rev-vdW-DF2 gives V_Mo–V_S divacancy in free-standing monolayer 2H-MoS₂ (remark: not checked against measurements) a binding energy (isolated defects minus complex) for neutral pair from neutral constituents of 2.01 eV.

HSE06 predicts that Hf on W's site beside an adatom of H in free-standing monolayer 2H-WS2 (remark: the same atoms are lower as another defect; not checked against measurements) has a binding energy (isolated defects minus complex) for neutral pair from neutral constituents of 1.68 eV.

rev-vdW-DF2 gives Sn on B's site beside Cl on N's site in free-standing monolayer h-BN (remark: depends on the cell's size; not checked against measurements) a binding energy (isolated defects minus complex) for neutral pair from neutral constituents of 3.69 eV.

rev-vdW-DF2 predicts that Mo_Se–V_Se complex with both defects in the same Se plane of free-standing monolayer 2H-MoSe₂ (remark: not checked against measurements) has a binding energy (isolated defects minus complex) for neutral pair from neutral constituents of 0.82 eV.

r2SCAN predicts that Zr on Al's site paired with one Al vacancy in Al3Zr (I4/mmm) (D023 structure) (remark: not checked against measurements) has a binding energy (isolated defects minus complex) for Al vacancy and Zr on Al's site of 0.12 eV.

PBEsol gives Co_Si-V_Si pair in cubic CoSi₂ (cobalt silicide) (#225) (remark: not checked against measurements; its lowest form is 2 × Si vacancy plus Co interstitial) a binding energy (isolated defects minus complex) for 2 × Si vacancy and Co interstitial of 0.86 eV.

r2SCAN gives V_Pt–V_Al complex in cubic intermetallic PtAl₂ (#225) (remark: not checked against measurements) a binding energy (isolated defects minus complex) for Al vacancy and Pt vacancy of 0.37 eV.

HSE06 predicts that a vacancy of Te beside a vacancy of Te across the layer in free-standing monolayer 2H-WTe2 (remark: not checked against measurements) has a binding energy (isolated defects minus complex) for neutral pair from neutral constituents of 1.04 eV.

RPBE predicts that Zr_Si-V_Si pair in orthorhombic ZrSi (zirconium silicide) (#63) (remark: not checked against measurements) has a binding energy (isolated defects minus complex) for Si vacancy and Zr on Si's site of 1.59 eV.

r2SCAN+rVV10 predicts that Zr-doped 2H-WSe₂ monolayer (free-standing) with Zr replacing W and a neighbouring adsorbed H atom (remark: the same atoms are lower as another defect; not checked against measurements) has a binding energy (isolated defects minus complex) for neutral pair from neutral constituents of 1.50 eV.

r2SCAN+rVV10 predicts that Re-doped 2H-MoTe₂ monolayer (free-standing) with Re replacing Mo and a neighbouring adsorbed H atom (remark: the same atoms are lower as another defect; not checked against measurements) has a binding energy (isolated defects minus complex) for neutral pair from neutral constituents of 0.25 eV.

r2SCAN gives V_Pt–V_Al complex in trigonal intermetallic Pt₂Al₃ (#164) (remark: not checked against measurements) a binding energy (isolated defects minus complex) for Al vacancy and Pt vacancy of 0.53 eV.

r2SCAN gives Cu_Al-V_Al pair in tetragonal intermetallic CuAl₂ (#140) (remark: not checked against measurements) a binding energy (isolated defects minus complex) for Al vacancy and Cu on Al's site of 0.10 eV.

RPBE predicts that Al-Mo divacancy in Al8Mo3 (C2/m) (cell with β = 101°) (remark: not checked against measurements; uses lower magnetic states in which it wasn't relaxed) has a binding energy (isolated defects minus complex) for Al vacancy and Mo vacancy of 0.69 eV.

r2SCAN gives V_Os–V_Si complex in cubic OsSi (osmium silicide) (#221) (remark: not checked against measurements; uses lower magnetic states in which it wasn't relaxed) a binding energy (isolated defects minus complex) for Si vacancy and Os vacancy of -0.23 eV.

PBEsol gives V_Al–V_W complex in hexagonal intermetallic Al₅W (#182) (remark: not checked against measurements) a binding energy (isolated defects minus complex) for Al vacancy and W vacancy of 0.31 eV.

PBEsol predicts that Hf-Si divacancy in HfSi (Pnma) (remark: not checked against measurements) has a binding energy (isolated defects minus complex) for Si vacancy and Hf vacancy of 0.58 eV.

PBEsol predicts that Zr on Si's site paired with one Si vacancy in ZrSi2 (Cmcm) (remark: not checked against measurements) has a binding energy (isolated defects minus complex) for Si vacancy and Zr on Si's site of 1.02 eV.

PBEsol predicts that Pt_Si-V_Si pair in tetragonal Pt₂Si (platinum silicide) (#139) (remark: not checked against measurements) has a binding energy (isolated defects minus complex) for Si vacancy and Pt on Si's site of -0.15 eV.

rev-vdW-DF2 predicts that a vacancy of Se beside a vacancy of Se in free-standing monolayer PdSe2 (pentagonal) (remark: not checked against measurements) has a binding energy (isolated defects minus complex) for neutral pair from neutral constituents of -0.20 eV.

r2SCAN predicts that Al-Y divacancy in Al3Y (P63/mmc) (remark: not checked against measurements) has a binding energy (isolated defects minus complex) for Al vacancy and Y vacancy of 0.09 eV.

PBEsol predicts that Li on Al's site paired with one Al vacancy in LiAl (Fd-3m) (remark: not checked against measurements; its lowest form is Li vacancy plus 2 × Li on Al's site) has a binding energy (isolated defects minus complex) for Li vacancy and 2 × Li on Al's site of -0.33 eV.

RPBE predicts that Os on Al's site paired with one Al vacancy in Os2Al3 (I4/mmm) (remark: not checked against measurements; its lowest form is Os vacancy plus 2 × Os on Al's site; uses lower magnetic states in which it wasn't relaxed) has a binding energy (isolated defects minus complex) for Os vacancy and 2 × Os on Al's site of 1.53 eV.

RPBE gives Si_Mo-V_Mo pair in cubic Mo₃Si (molybdenum silicide) (#223) (remark: not checked against measurements) a binding energy (isolated defects minus complex) for Mo vacancy and Si on Mo's site of 0.14 eV.

r2SCAN gives Ni_Si-V_Si pair in orthorhombic Ni₂Si (nickel silicide) (#62) (remark: not checked against measurements; uses lower magnetic states in which it wasn't relaxed) a binding energy (isolated defects minus complex) for Si vacancy and Ni on Si's site of -0.03 eV.

r2SCAN+rVV10 gives V_Se–V_Se (adjacent, same plane) in free-standing 1T-PtSe₂ monolayer (remark: depends on the cell's size; not checked against measurements) a binding energy (isolated defects minus complex) for neutral pair from neutral constituents of -0.08 eV.

RPBE predicts that Al_Ti-V_Ti pair in tetragonal intermetallic Al₃Ti (#139) (Al3Ti-type structure) (remark: not checked against measurements) has a binding energy (isolated defects minus complex) for Ti vacancy and Al on Ti's site of 0.09 eV.

RPBE predicts that Al divacancy in cubic Al (#225) (remark: not checked against measurements) has a binding energy (isolated defects minus complex) for 2 × Al vacancy of 0.02 eV.

PBEsol gives V_Zr–V_Si complex in tetragonal Zr₂Si (zirconium silicide) (#140) (remark: not checked against measurements; its lowest form is 2 × Si vacancy plus Si on Zr's site) a binding energy (isolated defects minus complex) for Si vacancy and Zr vacancy of 0.53 eV.

RPBE gives Si on Hf's site paired with one Hf vacancy in Hf2Si (I4/mcm) (remark: not checked against measurements) a binding energy (isolated defects minus complex) for Hf vacancy and Si on Hf's site of 0.72 eV.

PBEsol gives Pd_Al-V_Al pair in cubic intermetallic PdAl (#198) (remark: not checked against measurements) a binding energy (isolated defects minus complex) for Al vacancy and Pd on Al's site of 0.26 eV.

r2SCAN+rVV10 gives a monolayer of GaS in vacuum with two neighboring sulfur atoms missing from the same plane (remark: not checked against measurements) a binding energy (isolated defects minus complex) for neutral pair from neutral constituents of 0.05 eV.